Computed values

crystal, case, theory, remark, result
free-standing (100) slab of monoclinic (P21/c) HfO2 with 3 cation layers, unpassivated, one-shot HSE06 on r²SCAN+rVV10 orbitals and geometries, not checked against measurements; it may have no barrier to the lower form; only metastable; the k-mesh can miss a band edge, "ionization energy of the surface with the higher vacuum level 7.58 eV; ionisation energy I measured to the lower of the slab's two vacuum levels 6.44 eV; electron affinity (EA) at the higher-vacuum-level face 3.40 eV; electron affinity (E_vac − EC), lower-E_vac surface 2.26 eV; calculated band gap (counting any surface states) 4.18 eV"
Pca2_1 ZrO2 (101) slab in vacuum (8 cation layers), "c as the polar axis, negative surface decorated with H⁺ and positive surface with OH⁻, 3 of each per 1×2 cell of area 74 Å²", r²SCAN+rVV10, not checked against measurements; sensitive to the arrangement of H; the k-mesh can miss a band edge, ionization potential E_vac − E_VBM at the positively polarized surface 6.25 eV; ionisation energy at the polarisation's negative face 5.33 eV; χ (P⁺ surface) 2.70 eV; P− surface electron affinity 1.78 eV; calculated band gap (counting any surface states) 3.55 eV
a free-standing (010) film of 6 cation layers cut from monoclinic (P21/c) Hf0.5Zr0.5O2, "Hf and Zr in alternate planes, with 1 HF taken up on each face per 27 Å² cell", one-shot HSE06 on r²SCAN+rVV10 orbitals and geometries, this method missed its lab check; sensitive to the arrangement of H; the k-mesh can miss a band edge, bulk-referenced ionization potential (average of the two surfaces) 8.57 eV